First-principles data

Formula & System & Functional & Remark & Molecular adsorption energy (negative if bound) [eV] \\
\hline
amorphous SiO2 with 4.1 OH per nm² & (ethylcyclopentadienyl)(pyrrolyl)ruthenium adsorbed on a full inhibitor layer of bis(dimethylamino)dimethylsilane (bound by SiMe2(NMe2)2 + H* → SiC4H12N* + C2H7N; 2.1 per nm²), less one molecule per cell,, 1.45 nm² cell & HSE06-D3(BJ)//r2SCAN+rVV10 & not checked against measurements; one patch of a glass that a learned potential made; the reference layer relaxed to a lower form; the slab has a lower form & -1.21 \\
amorphous Al2O3 with 7.2×10¹⁴ OH/cm² & dicarbonyl(methylcyclopentadienyl)(nitrosyl)molybdenum adsorbed on a full inhibitor layer of acetylacetone (enol) (bound by Hacac + OH* → C5H7O2* + H2O; 3.6 per nm²), less one molecule per cell,, 1.11 nm² surface unit cell & r2SCAN+rVV10 & not checked against measurements; one patch of a glass that a learned potential made; the slab has a lower form & -0.67 \\
amorphous Si3N4, surface groups: 4.3 NH2/nm² + 4.3 NH/nm² & RuO4 adsorbed on a full inhibitor layer of benzotriazole (bound by benzotriazole + NH2* → C6H4N3* + NH3; 3.4 per nm²), less one molecule per cell,, 1.16 nm² surface unit cell & r2SCAN+rVV10 & not checked against measurements; one patch of a glass that a learned potential made; the slab has a lower form & -0.70 \\
bare Ru(0001) & isopropoxodimethylaluminium adsorbed on a full inhibitor layer of (dimethylamino)trimethylsilane (bound by SiMe3(NMe2) → SiC5H14N* + ½ H2; 1.9 per nm²), less one molecule per cell,, 1.57 nm² cell & r2SCAN+rVV10 & not checked against measurements & -2.30 \\
bare W(110) & pyridine adsorbed, 1.13 nm² cell & optB88-vdW//r2SCAN+rVV10 & not checked against measurements & -2.62 \\
clean TiN(100) & tetrakis(dimethylamido)zirconium adsorbed on a full inhibitor layer of acetylacetone (enol) (bound by Hacac → C5H7O2* + ½ H2; 3.4 per nm²), less one molecule per cell,, 1.78 nm² surface unit cell & r2SCAN+rVV10 & not checked against measurements & -0.78 \\